Simulation summary

gaseous Si(OCH3)4 by ωB97X-D3(BJ) => dipole moment 0.01 D
gaseous MoO2(CH3O)Br by ωB97X-D3(BJ) => dipole moment 3.60 D
gaseous Zr(CH2Ph)Cl3 by PBE0-D3(BJ) => dipole moment 3.92 D, HOMO energy -6.88 eV, calculated HOMO-LUMO gap 4.60 eV, zero-point energy 318.6 kJ/mol, standard entropy at 298 K 480 J/(mol K), harmonic wavenumber of the strongest infrared band 405 cm-1
gaseous Si(NMe2)2, name: bis(dimethylamido)silicon by ωB97M-V without VV10//ωB97X-D3(BJ) => dipole moment 1.83 D
gaseous ZrEt(NMe2)3 by PBE0-D3(BJ) => dipole moment 1.46 D, HOMO energy -5.84 eV, calculated HOMO-LUMO gap 5.52 eV, zero-point energy 806.1 kJ/mol, standard entropy at 298 K 603 J/(mol K), harmonic wavenumber of the strongest infrared band 2967 cm-1
gaseous Cu(acac)2, name: bis(acetylacetonato)copper by ωB97M-V without VV10//ωB97X-D3(BJ) => dipole moment 0.00 D
gaseous Si(OMe)2(OtBu), name: (tert-butoxo)dimethoxosilicon by ωB97M-V without VV10//ωB97X-D3(BJ) => dipole moment 0.55 D
isolated neutral C–O atom pair, lowest electronic state found, positive if the O end is positive by scalar-relativistic r2SCAN => dipole moment (0.6 Å apart) 1.49 D, dipole moment (0.7 Å apart) 1.36 D, dipole moment (0.8 Å apart) 1.15 D, dipole moment (0.9 Å apart) 0.89 D, dipole moment (1 Å apart) 0.59 D
gaseous InF2Cl by PBE0-D3(BJ) => dipole moment 1.22 D, HOMO energy -9.91 eV, calculated HOMO-LUMO gap 6.70 eV, zero-point energy 11.9 kJ/mol, standard entropy at 298 K 327 J/(mol K), harmonic wavenumber of the strongest infrared band 625 cm-1
gaseous TiCl(NH3), name: amminechlorotitanium by ωB97M-V without VV10//ωB97X-D3(BJ) (remark: a ground state's spin is unsure) => dipole moment 8.89 D
gaseous RhH2Cl(CO)3 by ωB97X-D3(BJ) => dipole moment 4.45 D
isolated neutral He–Nb atom pair, lowest electronic state found, positive if the Nb end is positive by scalar-relativistic r2SCAN => dipole moment (2.2 Å apart) -0.69 D
gaseous GeCl3SiCl3 by ωB97X-D3(BJ) => dipole moment 1.40 D
isolated neutral Te–Ta atom pair, lowest electronic state found, positive if the Ta end is positive by scalar-relativistic r2SCAN => dipole moment (1.5 Å apart) 0.05 D, dipole moment (1.6 Å apart) 0.99 D, dipole moment (1.8 Å apart) 2.00 D, dipole moment (2 Å apart) 2.43 D, dipole moment (2.2 Å apart) 2.86 D
gaseous In(CH2SiMe3)Cl2 by PBE0-D3(BJ) => dipole moment 4.35 D, HOMO energy -8.10 eV, calculated HOMO-LUMO gap 6.43 eV, zero-point energy 366.4 kJ/mol, standard entropy at 298 K 509 J/(mol K), harmonic wavenumber of the strongest infrared band 865 cm-1
gaseous MoO2(OSi(CH3)(OSiH3)2)Br by ωB97X-D3(BJ) => dipole moment 2.99 D
gaseous SiCpMe3 by PBE0-D3(BJ) => dipole moment 1.10 D, HOMO energy -6.21 eV, calculated HOMO-LUMO gap 5.86 eV, zero-point energy 509.9 kJ/mol, standard entropy at 298 K 437 J/(mol K), harmonic wavenumber of the strongest infrared band 856 cm-1
gaseous [SbBr3]2 by PBE0-D3(BJ) => dipole moment 1.38 D, HOMO energy -8.06 eV, calculated HOMO-LUMO gap 5.53 eV, zero-point energy 13.1 kJ/mol, standard entropy at 298 K 576 J/(mol K), harmonic wavenumber of the strongest infrared band 247 cm-1
gaseous V(NtBu)(OEt)3 by PBE0-D3(BJ) => dipole moment 3.31 D, HOMO energy -7.40 eV, calculated HOMO-LUMO gap 6.46 eV, zero-point energy 890.1 kJ/mol, standard entropy at 298 K 611 J/(mol K), harmonic wavenumber of the strongest infrared band 1153 cm-1
isolated neutral Li–Cd atom pair, lowest electronic state found, positive if the Cd end is positive by scalar-relativistic r2SCAN => dipole moment (0.8 Å apart) -4.03 D, dipole moment (0.9 Å apart) -3.51 D, dipole moment (1 Å apart) -2.98 D, dipole moment (1.1 Å apart) -2.70 D, dipole moment (1.2 Å apart) -2.56 D, dipole moment (1.3 Å apart) -2.49 D
gaseous GeH2(OH)2, name: dihydroxygermane by ωB97M-V without VV10//ωB97X-D3(BJ) => dipole moment 0.09 D
gaseous MoC4F6O4, the monomer of Mo2(O2CCF3)4, from the crystal with space group P-1, 1 formula unit per primitive cell by rev-vdW-DF2 => dipole moment 0.26 D, lowest harmonic wavenumber 9 cm-1
isolated neutral Tc–Hf atom pair, lowest electronic state found, positive if the Hf end is positive by scalar-relativistic r2SCAN => dipole moment (1.4 Å apart) 0.25 D, dipole moment (1.5 Å apart) -0.21 D, dipole moment (1.6 Å apart) -0.43 D, dipole moment (1.8 Å apart) -0.53 D, dipole moment (2 Å apart) -0.10 D
gaseous SF by PBE0-D3(BJ) => dipole moment 0.71 D, HOMO energy -7.27 eV, calculated HOMO-LUMO gap 2.90 eV, zero-point energy 5.1 kJ/mol, standard entropy at 298 K 225 J/(mol K), harmonic wavenumber of the strongest infrared band 858 cm-1